Calculated properties

SnGe5Si2 (R3m) / MS-PBEl / calculated band gap Eg 0.2 eV
YScAl2N4 (C2/m), -1.2% isotropic strain within the (010) plane / PBEsol / static dielectric constant ε0 34
BaAuAs (P63/mmc) / HSE06 / calculated band gap Eg 0.0 eV
V3TaN (Pm-3m) / PBEsol / formation energy from the elements -0.6 eV/atom